A Hf_i center in diamond cubic Si (charge +1, spin 3/2, about Td symmetry, nucleus: Si with 4 Si at 2.36 Å, 8.06 Å from the atom with the most spin, mean of 24 alike) was studied in PBEsol on HSE06 geometries (remark: the isotropic part lacks core polarization), where its ²⁹Si a_iso equals -3.14 MHz and its ²⁹Si anisotropic HFCC A_aniso (A∥ = A_iso + 2A_aniso) equals -0.09 MHz.

Within TASK, interstitial H near the interface of Si3N4 on the polar faces of GaN (5.4 Å into the GaN from interface 2, the N face, (000-1), of GaN against Si3N4, bonded to 1 Ga + 1 N at charge +1, bonded to 3 Ga at charge -1) (remark: one site in one model; the H stays a proton, with its electrons on the stack's own atoms; the same calculation in HSE06 missed its lab check) is found to have a Hubbard U of the defect level, U_eff, with q = 0 as the middle charge state of -2.06 eV.

A Cl atom (bonded to W; one of 2 alike) of gaseous dichlorodioxotungsten (WO2Cl2) (single molecule in vacuum) was studied in RPBE ΔSCF on r²SCAN+rVV10 geometries (remark: its lab check passed, but lacked some of these elements), where its Cl 2p3/2 photoelectron peak position on a vacuum-referenced binding-energy scale calibrated with one experimental line equals 206.75 eV and its Cl 2p3/2 core-level shift with respect to H-bound Cl in gaseous HCl equals -0.64 eV.

Within RPBE//rev-vdW-DF2, CH2CCCH(ads) → CH2CC(ads) + CH(ads) on Rh(211) is found to have a reaction barrier measured from the adsorbed reactant of 1.19 eV.

The reaction O-H* + Hf(NMe2)4 → O-Hf(NMe2)3* + HNMe2 (Hf(NMe2)4 = tetrakis(dimethylamido)hafnium) at a full inhibitor layer of (dimethylamino)trimethylsilane (bound by SiMe3(NMe2) + H* → SiC3H9* + C2H7N; 2.7 per nm²), less one molecule per cell, on amorphous MoO3, OH coverage 4.1 nm⁻² (native MoOx model) (lateral cell area 1.46 nm², under 10 Pa of gas) was studied in transition-state theory on HSE06-D3(BJ)//r²SCAN+rVV10 (remark: not checked against measurements; from a constrained structure, not a true saddle; its electronic state is in doubt; one patch of a glass that a learned potential made; the true top may be higher; with estimated vibrations), where its Arrhenius activation energy E_a with the adsorbed state as initial state, T = 250 °C equals 0.56 eV, its log10 of the first-order rate constant for reaction of the adsorbed species, in s⁻¹, at 250 °C equals 7.3, its log10 of the reverse rate constant in s⁻¹ at 250 °C equals 6.2 and its log10 γ (γ = reaction probability per collision) at 250 °C equals -1.9.

Within DD-PBE0 on HSE06 geometries, an O_i center in wurtzite OZn [P6_3mc] (spin-1/2 center with charge +1 and roughly C1 symmetry) is found to have a sum of O atomic spin populations of 0.96 electrons and a sum of Zn atomic spin populations of 0.04 electrons.

In at the Cu(111)/TiN(111) coincidence interface with Ti-terminated TiN (interfacial solute density of one atom per 0.66 nm², 4:3 surface cells in coincidence at 30°, TiN side strained by -2.4% and -2.4%) was studied in DFT (PBEsol) (remark: the same calculation in r2SCAN missed its lab check; an idealized interface, with no sites tried inside the TiN; the conductor would break within itself first), where its Rice-Wang strengthening energy per solute atom (positive = strengthening, negative = embrittling), solute remaining on the Cu surface equals -1.02 eV.

Within rev-vdW-DF2, the splitting of surface-bound SiHN(C(CH3)(NCH3))(CH3) into surface-bound SiN(C(CH3)(NCH3))(CH3) and one H adatom on the CoSi2(111) slab terminated by silicon is found to have a breaking Si-H bond distance at the TS of 2.02 Å, an imaginary frequency of the transition state (magnitude, rigid slab) of 626 1/cm, a total net Bader charge of the adsorbed species in the TS geometry of -0.53 e and a ΔZPE‡ (forward) of -0.10 eV.

Within ωB97M-V with measured sublimation enthalpies, the reaction Ru(Me-amd)2(CO)2(g) + 1/2 SiH(CH3)3(g) → Ru(s) + 1/2 Si(CH3)3(N(C(CH3)(NCH3))(CH3))(g) + 2 CH3NHCHCH2(g) + 2 CO(g) + 1/2 N2(g) (Me-amd: N,N'-dimethylacetamidinate) (remark: this method missed its lab check) is found to have a reaction enthalpy at 298 K of 0.96 eV.

The reaction Al* + 3 F* + 3 Ga(NMe2)3(g) → Al vacancy + Al(NMe2)3(g) + 3 GaF(NMe2)2(g) at a top Al atom (originally bonded to 5 F) on fivefold-coordinated site on the α-AlF3 (01-12) surface (in-plane supercell area: 1.92 nm2) was studied in r²SCAN+rVV10 (remark: this method missed its lab check on which materials etch), where its overall reaction energy per atom removed equals 6.67 eV.

gaseous SiMe3(NCO) (name: (isocyanato)trimethylsilane) was studied in ωB97M-V//ωB97X-D3(BJ) (remark: not checked against measurements), where its first vertical ionization energy equals 10.31 eV and its adiabatic ionization potential equals 9.66 eV.

An I atom (bonded to Hf, and to Mo of the surface) of intact adsorbed HfI4 on half-monolayer (2×1) phase of O in triply coordinated sites on Mo(110) (surface concentration Γ = 0.89 nm⁻²) was studied in PBEsol ΔSCF on r²SCAN+rVV10 geometries (remark: its lab check passed, but had no case like this), where its I 3d5/2 core-level binding energy (CLBE, Fermi-level reference, aligned to one measured peak) equals 619.71 eV.

Within transition-state theory on HSE06-D3(BJ)//r²SCAN+rVV10, the reaction N-H* + RuCp2 → N-Ru(C5H5)* + CpH (RuCp2 = bis(cyclopentadienyl)ruthenium) on a-Si3N4 with 4.3 NH2/nm² and 4.3 NH/nm² (lateral cell area 1.16 nm², under 10 Pa of gas) (remark: not checked against measurements; its edge-sharing tetrahedra may be unusually reactive; one patch of a glass that a learned potential made; the slab has a lower form) is found to have an Arrhenius activation energy for desorption of the gaseous product at 250 °C of 0.69 eV and a common logarithm of k_des in s⁻¹ for the volatile product at 250 °C of 11.8.

Within LAK on r²SCAN geometries, an O atom (bonded to 1 In and 2 Zn; 4.00 Å from the defect) at an O vacancy holding two H (charge +2; as one H on metal and a hydroxyl; the missing O was bonded to 2 In, 1 Ga and 1 Zn; nearest metals Ga at 1.9 Å, In at 2.2 Å, In at 2.6 Å, Zn at 2.6 Å and Zn at 3.5 Å) in amorphous InGaZnO4 of low density (4.75 g/cm³) (remark: such values missed their lab check; a learned potential made the glass) is found to have a nuclear quadrupole coupling constant C_Q of ¹⁷O of 4.54 MHz.

beryllium-doped Hf0.5Zr0.5O2, monoclinic P21/c polymorph, 3.12% cation-site substitution, 1.56% of O sites vacant as compensation (σ = 0, single SQS configuration, Zr16Hf15BeO63) was studied in r²SCAN+rVV10 (remark: not checked against measurements), where its ⟨ε_∞⟩ equals 4.66.

The reaction Zr-O + HF → Zr-F + H-O of one molecule with one Zr-O bond in Zr2Al2O7 glass (averaged over 2 representative bonds) was studied in rev-vdW-DF2 on r²SCAN+rVV10 geometries (remark: the same calculation in r2SCAN+rVV10 missed its lab check on reaction energies; a learned potential made the glass; the search is unsure in glasses with a metal; many such bonds gave no path; at some sites the attacked bond doesn't fully break), where its energy of reaction from the separated gas molecule and glass, negative when energetically favored equals 0.41 eV.

Within rev-vdW-DF2, a single molybdenum atom substituted into the palladium lattice 1.9 Å beneath the (100) face (remark: this method missed its lab check on pure metals) is found to have a Mo-for-Pd substitution energy vs. solid molybdenum and palladium of -1.43 eV and a ΔE_seg (this site minus the equivalent site at 3.9 Å depth) of -0.11 eV.

an isolated pair of neutral As and Hf atoms (lowest electronic state found, spin-unrestricted) was studied in scalar-relativistic r²SCAN, where its 2M_S at R = 0.8 Å equals 1, its 2M_S at R = 0.9 Å equals 3, its 2M_S at R = 1 Å equals 3, its 2M_S at R = 1.1 Å equals 3, its 2M_S at R = 1.2 Å equals 3 and its 2M_S at R = 1.8 Å equals 1.

Within r²SCAN+rVV10//rev-vdW-DF2, loss of one H atom from adsorbed CH2N to the surface, forming HCN* and H*, on Si-terminated NiSi2(111) (remark: not checked against measurements) is found to have a reaction energy E_rxn, non-interacting separate adsorbates of 0.54 eV.

Within r²SCAN+rVV10 with PBEsol's Born charges and ε∞, the perovskite phase of SrTiO3 ((001) film clamped to the lattice of BaSnO3, space group Ima2, pseudocubic axes a ≤ b, single domain at 0 K and fixed strain) (remark: this method missed its lab check; the cell is polar, so this may be a frozen ferroelectric's response; omits the quantum motion that keeps real SrTiO3 non-polar) is found to have a Tr(ε_static)/3 of 30.4, a static out-of-plane permittivity of 35.3, a static dielectric constant along a of 27.8, a static dielectric constant along b of 27.9 and a static dielectric constant along c of 35.3.

the third transition state in the aqueous cleavage of the Si-Si bond of SiH(SiH3)2-SiH3 (a cluster model of silicon) by OH⁻ with N(CH3)4⁺ (3 further explicit waters, etchant at 1 mol/L, its parts already together, associative path; at this point: H transfer) was studied in ωB97M-V/SMD//B3LYP-D4, where its intrinsic atomic orbital (IAO) charge on the Si center equals 0.65 e and its intrinsic atomic orbital (IAO) charge of the departing silicon equals -0.08 e.

Ga_i migration in N2OSi2 [Cmc2_1] (path: the lowest for long-range travel along one line, charge +1) was studied in DFT (PBEsol) (remark: not checked against measurements), where its migration barrier equals 0.57 eV, its activation volume for migration (positive when the barrier increases with pressure) equals 1.4 Å³, its biaxial strain sensitivity of the activation energy for migration, (001) plane, tension positive equals -27 meV/% and its strain derivative of the migration barrier for uniaxial stress along [100] (tensile strain positive) equals 15 meV/%.

a Pca2_1 HfO2 (111) slab in vacuum (5 cation layers) (polar axis along c, under +3% biaxial strain, 1 OH⁻ adsorbed on the positive surface and 1 H⁺ on the negative surface per 48 Å² cell) was studied in r²SCAN+rVV10 (remark: not checked against measurements), where its polar displacement at the film center normalized to the bulk value (along the bulk polar direction) equals 108 %, its modulus of the in-plane polar displacement u_IP (cations relative to anions, slab centre) equals 0.220 Å and its polar displacement of cations relative to anions at the film center, toward the positive surface equals 0.164 Å.

Within LAK on r²SCAN geometries, an In atom (bonded to 6 O at 2.12 to 2.25 Å) in In2O3 in the amorphous phase (quenched structure 1, no defects) (remark: such values missed their lab check, which had only other elements; a learned potential made the glass; the sign means little, as η is near 1) is found to have a C_Q(¹¹⁵In) of -125 MHz.

The reaction H* + H* → H2(g) (recombinative desorption) at neighbouring atoms of two dimers in one row (Si-H and Si-H) on H-covered Si(001)-2×1, with one C atom as the first atom's partner in its dimer (2.36 nm² simulation cell) was studied in transition-state theory on RPBE//r²SCAN+rVV10 (remark: r2SCAN+rVV10 missed its lab check on barriers), where its log10 of the rate constant in s⁻¹ at 400 °C equals -1.8, its log10 of the rate constant in s⁻¹ at 600 °C equals 1.9, its log10 of the rate constant in s⁻¹ at 800 °C equals 4.2 and its log10 of the rate constant in s⁻¹ at 1000 °C equals 5.8.

Within HSE06 on r²SCAN geometries, an O atom (bonded to 2 Ga and 1 Zn; 3.40 Å from the defect) at an O vacancy holding one H (charge -1; as H on metal; the missing O was bonded to 1 Ga and 3 Zn; nearest metals Zn at 1.4 Å, Zn at 1.4 Å, Zn at 1.6 Å, Zn at 3.4 Å and Zn at 3.4 Å) in a-InGaZnO (In:Ga:Zn = 1:3:6) (remark: such values missed their lab check; a learned potential made the glass; metals trap two of the electrons, and in HSE06 such forms are almost never as stable as charge +1) is found to have a nuclear quadrupole coupling constant C_Q of ¹⁷O of 5.22 MHz.

MoCl5 adsorbed on a full inhibitor layer of ethanethiol (bound by EtSH + OH* → C2H5S* + H2O; 4.5 per nm²), less one molecule per cell, on a-Al2O3 (7.2 OH/nm²) (1.11 nm² periodic slab model) was studied in optB88-vdW//r²SCAN+rVV10 (remark: not checked against measurements; one patch of a glass that a learned potential made; the slab has a lower form), where its E_ads of the molecule (negative = bound) equals -1.55 eV.

Within B2GP-PLYP-D3(BJ)//ωB97X-D3(BJ), Cl atom elimination from TeCl3 upon gas-phase electron capture to leave the TeCl2⁻ anion (remark: not checked against measurements) is found to have a thermodynamic energy threshold E_thr at 0 K of -1.13 eV.

the gas-phase oxidative addition of HI to Pt(CH2CHCH2)2 to form PtH(CH2CHCH2)2I was studied in CCSD(T)//ωB97X-D3(BJ) (remark: the same calculation in ωB97M-V missed its lab check on activation energies; its basis overbinds saddles with such heavy atoms, so the barrier is probably too low), where its activation enthalpy at 298 K relative to the separated reactants on the singlet surface equals 14.4 kJ/mol.

a single gas-phase pair of neutral Sr and Te atoms (collision: head-on, energy: CM frame, electronic state: lowest found) was studied in scalar-relativistic LDA (remark: not checked against measurements), where its r_min at 1000 eV equals 0.698 Å and its r_min at 3000 eV equals 0.4908 Å.

Within PBE0-D3(BJ), gaseous [YI3]2 is found to have a dipole moment of the molecule, μ of 3.35 D, a highest occupied molecular orbital eigenvalue, ε_HOMO of -7.27 eV, a calculated frontier orbital energy gap of 4.08 eV, a vibrational zero-point energy of 10.8 kJ/mol, a S⦵(298 K) of 599 J/(mol K) and a harmonic frequency of the strongest IR band of 207 1/cm.

The etch step (*Ge)2(*SiH)Ge(OH) + H2O(g) + H2O(g) → (*Ge)2Ge(OH)2 + *SiH2 + H2O(g) (H2O breaking the Ge-Si dimer bond, with a second H2O as the proton's relay) on Si0.5Ge0.5(100)-(2×1), with one H on each dimer atom (1.22 nm² cell) was studied in HSE06-D3(BJ)//r²SCAN+rVV10 (remark: r2SCAN+rVV10 missed its lab check on barriers; a higher saddle may lie on the way; a lower path may exist; one random arrangement of the alloy; the saddle covers only part of the step), where its E(TS) − E(adsorbed state) equals 1.44 eV, its energy of the transition state relative to the isolated reactants equals 0.60 eV and its reverse barrier from the adsorbed products equals 1.10 eV.